Computed values

## Sr2Au3Ge [R-3m], (0001) in-plane biaxial strain of -1.5%
MACE-MPA-0 (machine-learned potential) results
lowest zone-centre optic mode frequency (negative when imaginary): 24.71 cm^-1

## Ta2Se [P4/nmm], +1.6% uniaxial strain along [100]
rVV10 results
lowest zone-centre optic mode frequency (negative when imaginary): 44.17 cm^-1

## NbRu2Pt [P4/mmm], +1.12% shear deformation between [100] and [001]
r2SCAN meta-GGA results
lowest zone-centre optic mode frequency (negative when imaginary): 123.6 cm^-1

## ZrCuIn [P63/mmc]
PET-OMAD-S (machine-learned potential) results
lowest zone-centre optic mode frequency (negative when imaginary): 64.83 cm^-1

## Al4NP2Sb [P-4m2]
SevenNet-l3i5 (machine-learned potential) results
lowest zone-centre optic mode frequency (negative when imaginary): 67.75 cm^-1

## rutile lead(IV) oxide, +1.5% strain along the [100] axis, no transverse cell relaxation
GGA-PBEsol results
lowest zone-centre optic mode frequency (negative when imaginary): 34.64 cm^-1

## zirconium trisulphide [P21/m], +2% strain along the [100] axis, no transverse cell relaxation
PET-OMat-S+D3(BJ) (machine-learned potential) results
lowest zone-centre optic mode frequency (negative when imaginary): 73.29 cm^-1

## ordered Cd0.25Hg0.25Zn0.5Te [Cm], -1% uniaxial deformation along [100]
GGA-PBEsol results
lowest zone-centre optic mode frequency (negative when imaginary): 23.73 cm^-1

## Na2ZnGeSeS3 [Cm]
PET-OMAD-S (machine-learned potential) results
lowest zone-centre optic mode frequency (negative when imaginary): 69.16 cm^-1

## BaAu2AgZn2 [P-3m1]
MACE-MPA-0 (machine-learned potential) results
lowest zone-centre optic mode frequency (negative when imaginary): 46.76 cm^-1

## ordered Mg0.6Zn0.4S0.6Se0.4 [R3m], -2.25% strain along the [1-100] axis, no transverse cell relaxation
GGA-PBEsol results
lowest zone-centre optic mode frequency (negative when imaginary): 30.37 cm^-1
direction-averaged optical dielectric constant: 5.265
direction-averaged n(0): 2.295

## SrMgZn2Ge2 [P-3m1]
GGA-PBEsol results
lowest zone-centre optic mode frequency (negative when imaginary): 39.65 cm^-1

## Sc2HfCu [P4/mmm], -0.5% uniaxial deformation along [001]
BEEF-vdW results
lowest zone-centre optic mode frequency (negative when imaginary): 102.8 cm^-1

## CuSbS [Pnma]
PET-OMAD-S (machine-learned potential) results
lowest zone-centre optic mode frequency (negative when imaginary): 21.53 cm^-1

## indium orthotantalate [C2/m]
r2SCAN+D3(BJ) results
lowest zone-centre optic mode frequency (negative when imaginary): 29.14 cm^-1
direction-averaged optical dielectric constant: 3.762
direction-averaged n(0): 1.940

## Ba4Au [Pm-3m]
SevenNet-0 (machine-learned potential) results
lowest zone-centre optic mode frequency (negative when imaginary): 19.31 cm^-1

## zircon-type scandium orthovanadate [I41/amd], under 2 GPa pressure
r2SCAN meta-GGA results
lowest zone-centre optic mode frequency (negative when imaginary): 93.59 cm^-1

## Li3UO4 [I4/mmm], +1% uniaxial deformation along [100]
GGA-PBEsol results
lowest zone-centre optic mode frequency (negative when imaginary): 158.8 cm^-1

## TaWS2Te2 [P3m1]
r2SCAN+rVV10 results
lowest zone-centre optic mode frequency (negative when imaginary): 19.47 cm^-1

## TiVW2 [F-43m]
PET-OMAD-S (machine-learned potential) results
lowest zone-centre optic mode frequency (negative when imaginary): 158.8 cm^-1

## Li2HgSiSe2Te2 [Fmm2]
r2SCAN meta-GGA results
lowest zone-centre optic mode frequency (negative when imaginary): 21.41 cm^-1

## CoNi8 [I4/mmm]
EAM (force field) results
lowest zone-centre optic mode frequency (negative when imaginary): 176.0 cm^-1

## HfTeH2 [I4mm]
GGA-PBEsol results
lowest zone-centre optic mode frequency (negative when imaginary): 142.0 cm^-1
direction-averaged optical dielectric constant: 10.99
direction-averaged n(0): 3.315
refractive index difference n_e − n_o: 0.102

## InGa3As2Sb2 [R3m], on the lattice of InAl3As2Sb2
r2SCAN meta-GGA results
lowest zone-centre optic mode frequency (negative when imaginary): 38.57 cm^-1